First-principles data

## AlRe2 in I4/mmm
MACE-MPA-0 (machine-learned potential) results
remark: without LO-TO splitting
top optical phonon: 235 cm-1